{"formula": "cubic Y2O3", "sg": "Ia-3", "case": "Ni_Y, charge -1, spin 1, on the Y site with 6 O at a mean 2.28 Å, about S6 symmetry, nucleus: Ni with 6 O at 2.24 Å, part of the defect and with the most spin", "xc": "PBEsol on HSE06 geometries", "remark": "transition-metal guests' couplings missed their lab check; the orbital term is left out, and may be large", "b(⁶¹Ni) (A∥ = a_iso + 2b) [MHz]": 9.54}
{"formula": "diamond cubic Si", "sg": "Fd-3m", "case": "Zn on Si's site next to interstitial Ni, charge -1, spin 1/2, about Cs symmetry, nucleus: Ni with 5 Si at 2.30 to 2.34 Å and 1 Zn at 2.38 Å, part of the defect and with the most spin", "xc": "PBEsol on HSE06 geometries", "remark": "transition-metal guests' couplings missed their lab check; the orbital term is left out, and may be large", "b(⁶¹Ni) (A∥ = a_iso + 2b) [MHz]": 14.5}